DFT results

RPBE on r²SCAN geometries run on amorphous HfO2 slab, bare before O was replaced by 2 F at 0.8 per nm², recoil ejection of HfF from the surface, outward-normal kick to the whole HfF group incl. shared ligands, 5 Hf-O and 1 F-Hf bonds to the surface, Hf 1.08 Å below the highest atom, 1.19 nm² cell, 0 K (remark: not checked against measurements; a learned potential made the glass) finished: frozen-atom removal energy (to take neutral HfF far away with every atom frozen) = 18.31 eV